Calculated properties

HSE06 predicts that Pt substituting for V (site 3 of 4) in SrV4O10 (P-1) (1 in 8) has a computed energy of the lowest unoccupied state relative to the highest occupied state of 1.823 eV, a total spin moment per cell of 3 μB and a maximum spin magnetic moment on a single atom of 0.759 μB.
HSE06 predicts that P substituting for S (site 2 of 3) in Zn5S3Se2 (R3m) (11.1% P) has a computed energy of the lowest unoccupied state relative to the highest occupied state of 0.000 eV.
LDA predicts that Ge$_3$Si (Pm, No. 6) has a computed energy of the lowest unoccupied state relative to the highest occupied state of 0.174 eV.
HSE06+D3(BJ) predicts that Br substituting for Te in ZrSeTe (P21/m) (12.5% Br) has a computed energy of the lowest unoccupied state relative to the highest occupied state of 0.000 eV.
DSH predicts that a neutral Li interstitial in LaLuNb2O8 (P2) (24-atom cell) has a computed energy of the lowest unoccupied state relative to the highest occupied state of 0.000 eV, a total spin moment per cell of 1 μB and a maximum spin magnetic moment on a single atom of 0.232 μB.
DD-RSH-CAM predicts that a neutral phosphorus vacancy (site 1 of 4) in Ga$_3$Al$_3$P$_4$As$_2$ (P3m1, No. 156) (periodic cell with 48 atoms) has a computed energy of the lowest unoccupied state relative to the highest occupied state of 0.000 eV.
LDA predicts that chalcopyrite AgInSe$_2$ (I$\bar{4}$2d, No. 122) has a computed energy of the lowest unoccupied state relative to the highest occupied state of 0.167 eV.
r2SCANh predicts that neutral antisite nickel on the iodine sublattice in LiNi$_2$IO$_6$ (R3, No. 146) (periodic cell with 40 atoms) has a computed energy of the lowest unoccupied state relative to the highest occupied state of 1.365 eV, a total spin moment per cell of 3 μB and a maximum spin magnetic moment on a single atom of 1.721 μB.
BEEF-vdW gives neutral antisite phosphorus on the arsenic sublattice (site 2 of 4) in In$_6$NPAs$_4$ (C2, No. 5) (periodic cell with 36 atoms) a computed energy of the lowest unoccupied state relative to the highest occupied state of 0.025 eV.
rev-vdW-DF2 gives a neutral gallium vacancy (site 2 of 5) in InGa$_5$PAs$_5$ (Pm, No. 6) (periodic cell with 24 atoms) a computed energy of the lowest unoccupied state relative to the highest occupied state of 0.000 eV.
r²SCAN gives bismuth at the tellurium position (site 1 of 5) in Pb$_7$HgTe$_8$ (Pmmm, No. 47) (site fraction 1/16) a computed energy of the lowest unoccupied state relative to the highest occupied state of 0.000 eV.
HSE06 gives a neutral calcium vacancy in BaCaAu$_2$Sb$_2$ (P$\bar{3}$m1, No. 164) (periodic cell with 24 atoms) a computed energy of the lowest unoccupied state relative to the highest occupied state of 0.000 eV.
r²SCAN predicts that gold at the silver position (9-fold site) in MgAgSb (I$\bar{4}$c2, No. 120) (site fraction 1/8) has a computed energy of the lowest unoccupied state relative to the highest occupied state of 0.056 eV.
vdW-DF2 predicts that In2Ga3As4Sb (I-4m2) has a computed energy of the lowest unoccupied state relative to the highest occupied state of 0.000 eV.
HSE06 gives rhodium at the lead position (6-fold site) in tetragonal Pb$_3$O$_4$ (site fraction 1/12) a computed energy of the lowest unoccupied state relative to the highest occupied state of 1.212 eV, a total spin moment per cell of 1 μB and a maximum spin magnetic moment on a single atom of 0.661 μB.
vdW-DF2 predicts that substitutional silver in trigonal Se (Ag doping level: 11.1%) has a computed energy of the lowest unoccupied state relative to the highest occupied state of 0.000 eV.
HSE06 gives lanthanum at the scandium position (14-fold site) in Sc$_2$Pd (Fd$\bar{3}$m, No. 227) (site fraction 1/16) a computed energy of the lowest unoccupied state relative to the highest occupied state of 0.000 eV.
GGA-PBEsol gives a neutral Ir vacancy in IrPTe (P213) (24-atom cell) a computed energy of the lowest unoccupied state relative to the highest occupied state of 0.000 eV.
r2SCAN+rVV10 predicts that platinum at the zinc position in stannite Cu$_2$ZnSnS$_4$ (site fraction 1/4) (remark: doubtful: the moment doesn't fit the electron count, so bands are partly filled on this k-mesh) has a computed energy of the lowest unoccupied state relative to the highest occupied state of 0.000 eV.
DD-RSH-CAM gives platinum at the rhodium position in KRhO$_2$ (R$\bar{3}$m, No. 166) (site fraction 1/7) a computed energy of the lowest unoccupied state relative to the highest occupied state of 2.247 eV, a total spin moment per cell of 1 μB and a maximum spin magnetic moment on a single atom of 0.562 μB.
DD-RSH-CAM gives a neutral Mg vacancy in MgCd3Se4 (P3m1) (32-atom cell) a computed energy of the lowest unoccupied state relative to the highest occupied state of 1.065 eV, a total spin moment per cell of 2 μB and a maximum spin magnetic moment on a single atom of 0.415 μB.
r2SCAN+rVV10 predicts that neutral antisite cadmium on the tellurium sublattice (site 4 of 7) in Pb$_3$CdSn$_3$Te$_7$ (P1, No. 1) (periodic cell with 28 atoms) has a computed energy of the lowest unoccupied state relative to the highest occupied state of 0.000 eV.
r2SCAN+rVV10 predicts that manganese at the tin position in rock-salt SnTe (Fm$\bar{3}$m, No. 225) (site fraction 1/16) has a computed energy of the lowest unoccupied state relative to the highest occupied state of 0.000 eV.
GGA-PBEsol gives titanium at the tin position in stannite Cu$_2$CdSnSe$_4$ (site fraction 1/4) a computed energy of the lowest unoccupied state relative to the highest occupied state of 0.042 eV.